First-principles data

## wurtzite AlN with Mg on 25% of the cation sites and Hf on 25% of the cation sites, with the dopants filling whole columns along c, stress-free, Al24Mg12Hf12N48 cell
r²SCAN results
static relative permittivity εr normal to c at constant strain: 9.03
static relative permittivity εr along c at constant strain: 16.38

## wurtzite GaN alloyed with Ca and Nb at 25% and 12.5% of the cation sites, respectively, fully relaxed Ga30Ca12Nb6N48 supercell, one special quasi-random structure
r2SCAN+rVV10 results
remark: not checked against measurements
static relative permittivity εr normal to c at constant strain: 12.61
static relative permittivity εr along c at constant strain: 15.22